DFT results

Within PBE0-D3(BJ)//ωB97X-D3(BJ), the gas-phase ion-pair formation e⁻ + MoOClBr → MoOBr⁺ + Cl⁻ + e⁻ (remark: not checked against measurements) is found to have a thermochemical onset at 0 K of 9.08 eV.